{"formula": "trigonal MgZn2O3", "sg": "#156", "xc": "GGA-PBEsol", "electron effective mass m* [m_e]": 0.20}
{"formula": "Zn5STe4", "sg": "R3m", "xc": "DFT-LDA", "electron effective mass m* [m_e]": 0.12}
{"formula": "monoclinic B6N5P", "sg": "#8", "case": "(010) in-plane biaxial strain of +2%, no out-of-plane cell relaxation", "xc": "r²SCAN", "electron effective mass m* [m_e]": 0.47}
{"formula": "Hf3ZrO8", "sg": "C2/m", "xc": "LAK", "electron effective mass m* [m_e]": 0.87}